Formula & Space group & Case & Method & Remark & Result \\
\hline
GaZn₂InSr & Imm2 & - & PBEsol & - & formation energy from the elements -0.33 eV per atom \\
ordered In₀.₅Al₀.₅P₀.₅As₀.₅ & R3m & 3 GPa & GFN1-xTB (tight binding) & - & cell volume per atom 22.7 Å³ per atom \\
LaHfNbO6 & P-31c & +1% biaxial strain in the (0001) plane, other dimensions held & PBEsol & without LO-TO splitting & highest optical phonon frequency at Γ 694 cm^-1 \\
P₂Se & P2₁/m & biaxial ε∥ = -1.5%, (001) plane & revM11 & - & theoretical lowest direct band-gap energy E_dir 4.822 eV \\
Ti6NiAs2 & P-62m & - & HSE06 & - & formation energy from the elements -0.75 eV per atom \\
dolomite-type Cd₀.₅Mg₀.₅CO₃ & R-3 & - & r²SCAN & - & formation energy from the elements -1.89 eV per atom \\
Cs₂SiCl₅Br & I4mm & - & PET-OMat-S+D3(BJ) (machine-learned potential) & - & B0 13 GPa \\
GaTa & Cmcm & - & BEEF-vdW & - & formation energy from the elements -0.15 eV per atom \\
K₄H₂ClBr & P2/m & - & PBEsol & - & cell volume per atom 27.7 Å³ per atom \\
ordered SrZr₀.₅Ti₀.₅N₂ & P4mm & cell parameters taken from Ba₂ZrTiN₄ & PBEsol & without LO-TO splitting & highest optical phonon frequency at Γ 752 cm^-1 \\
GeSeH₂ & Cm & - & rVV10 & doubtful: it relaxed to a cell whose proportions differ from the given one's by over 8% & cell volume per atom 20.7 Å³ per atom \\
PbCdF₆ & R-3 & - & vdW-DF-cx & - & theoretical lowest direct band-gap energy E_dir 2.492 eV \\
ZrMo3Ge2 & I4mm & on the lattice of ZrTi3Ge2 & MVS & - & D(E) averaged from about 0.2 eV below to about 0.2 eV above EF 0.890 states/eV per atom \\
Ga₂MgTe₄ & R-3m & - & r²SCAN & - & hole eff. mass (directional harmonic avg.) 0.930 m₀ \\
InScSb₂Te₆ & Imm2 & - & SevenNet-l3i5 (machine-learned potential) & without LO-TO splitting & highest optical phonon frequency at Γ 195 cm^-1 \\
BaAgSn & Imm2 & - & r2SCAN+SOC & - & D(E) averaged from about 0.2 eV below to about 0.2 eV above EF 0.280 states/eV per atom \\
In₂SSe₂ & I4₁md & - & PBEsol & - & hole eff. mass (directional harmonic avg.) 0.422 m₀ \\
Sr2CaLaIr & P4/mmm & - & PET-MAD-S 1.6 (machine-learned potential) & - & B0 32 GPa \\
AgCd2InO4 & I-42m & - & LDA & - & formation energy from the elements -1.23 eV per atom \\
ordered Sn₀.₆Ge₀.₄S₂ & P-3m1 & biaxial ε∥ = -1.6%, (0001) plane & rVV10 & - & strain energy per atom 5.197 meV atom⁻¹; average of the two in-plane principal stresses (tension taken as positive) -2.395 GPa \\
hcp Ar & - & 2 GPa & PET-OMat-S+D3(BJ) (machine-learned potential) & - & wavenumber of the lowest-lying optical phonon at the Brillouin zone centre (negative if imaginary) 49.23 cm^-1 \\
ScKTe2 & P-421m & - & DD-r2SCANH & - & theoretical Eg 1.71 eV \\
Ga₂YSr & Amm2 & - & optB88-vdW & doubtful: it includes the strain energy of another functional's geometry & formation energy from the elements -0.51 eV per atom \\
GaZr₂Mg₂ & I4/mmm & - & r²SCAN & - & cell volume per atom 21.0 Å³ per atom \\
IrCsS₂ & R-3m & - & PBEsol & - & elastic stiffness constant C13 43.22 GPa; elastic stiffness constant C33 99.77 GPa; elastic stiffness constant C44 40.14 GPa; Poisson's ratio (Hill) 0.257; longitudinal wave speed cL in a polycrystal 4.299 km/s; aggregate shear-wave velocity VS 2.458 km/s \\
SnZnCs₂Te₄ & I-42m & - & evGW0@PBEsol & - & theoretical Eg 2.06 eV \\
ZnAg₂SiS₂Se₂ & Fmm2 & - & r2SCAN-L & - & cell volume per atom 22.6 Å³ per atom \\
InAu₂Pd & F-43m & - & LAK & - & theoretical Eg 0.00 eV \\
Ge₂In₂Te₅ & P-3m1 & - & rVV10 & - & D(E) averaged from about 0.2 eV below to about 0.2 eV above EF 0.277 states/eV per atom \\
Ni₂CaP₂ & Fmmm & cell parameters taken from SmNi₂P₂ & AM05+U & - & D(E) averaged from about 0.4 eV below to about 0.4 eV above EF 0.516 states/eV per atom \\
SnAg₂H₆ & P-3m1 & - & r²SCAN & - & theoretical Eg 0.00 eV \\
CdRbAs & P4/nmm & - & PBEsol & without LO-TO splitting & highest optical phonon frequency at Γ 170 cm^-1 \\